compound  system  functional  ionization energy [eV]
PbSnI6  sheet, in-plane εxx = εyy = +2.4%  LDA  6.5
SnSe2 (tin diselenide)  sheet, in the unit cell of SnS2  HSEsol  6.2